DFT results

CdTe: CdTe with 1 In and 1 P added, and 1 Cd and 2 Te removed, in charge state −2, structure 7f0e36 was studied in DFT (r2SCAN), where its energy referenced to the starting point equals -0.42 eV.
Within r2SCAN+rVV10, InAc3N (space group Pm-3m) is found to have a cell volume per atom of 30 Å³/atom.
Within DFT (r2SCAN), PdMg2LaSi (space group I4/mmm) is found to have an E_f of -0.6 eV atom⁻¹.
GaNi2Lu (space group Fm-3m) was studied in DFT (r2SCAN), where its volumetric mass density equals 10.38 g/cm³, its energy relative to competing phases equals 117 meV per atom, its cohesive energy per atom equals 4.58 eV atom⁻¹ and its electronic DOS g(EF) equals 0.58 per eV per atom.
Tb2Al3C3H2 (space group P63/mmc) was studied in DFT (r2SCAN) (remark: 4f moments left out), where its net spin moment equals 0.0 Bohr magnetons per atom.
Within VASP (PBEsol), a crystal of SnSe grown under hydrogen at 10^0 bar, anion share 1 and a temperature of 500 °C, with lithium doping of 10^19 per cm³ (remark: in holes, at the solubility limit) is found to have a base-10 logarithm of the doping limit per cm³ of 20.45.
PtKBr3 (space group P21/c) was studied in r2SCAN+rVV10, where its cell volume per atom equals 30 Å³/atom.
Within DFT (r2SCAN), Cs2Ba2Mg3C6O18 (space group R-3) is found to have a net spin moment of 0.0 Bohr magnetons per atom.
Rh deposited on Rh(100) at 490 K at a rate of 0.03 ML/s was studied in PBE hop and exchange barriers with kinetic Monte Carlo, where its share of atoms swapped into the seed layer equals 0.0 %.
threefold O beside Sn and Nb in HfO2 at Δμ(O) = −3 eV was studied in VASP (PBEsol, Makov-Payne), where its thermal trap depth of the first electron equals 1.10 eV, its optical trap energy of the first electron equals 1.76 eV, its effective correlation energy U_eff equals 0.292 eV and its E_bind equals -0.00111 eV.
Si: the Si(001) surface with 1 Si and 4 H added, structure 3cf9a2 was studied in DFT (r2SCAN), where its energy referenced to the starting point equals -2.26 eV.
Within our DFT code (r2SCAN), WSe2:Nb (N_Nb = 10^20.46 cm⁻³, T_growth = 1100 °C, anion share = 0.85) (remark: an upper limit) is found to have a log₁₀ of the charge carried by compensating defects in e per cm³ of 12.
BaPS4 (space group P-1) was studied in hybrid DFT (HSE06), where its theoretical energy band gap equals 3.2 eV.
Within DFT (r2SCAN), layered CrLiO2 (space group R-3m) is found to have a net spin moment of 0.0 Bohr magnetons per atom.
Within DFT (r2SCAN), Rb2LiYF6 (space group Fm-3m) is found to have a net spin moment of 0.0 Bohr magnetons per atom.
Within our DFT code (r2SCAN, Freysoldt), the 4-fold vacancy in ZrO2 (Δμ(O) = −2 eV) is found to have a thermal trap depth of the first electron of 1.62 eV, a relaxation energy of the first added electron of 1.15 eV, an optical trap energy of the first electron of 2.77 eV, an effective correlation energy U_eff of 0.372 eV and an E_bind of 0.000 eV.